Calculated properties

At the MACE-MPA-0 (machine-learned potential) level, Ti₂Pt₂Pd intermetallic (P4/mbm, #127) shows a mean atomic volume of 16.2 Å3/atom.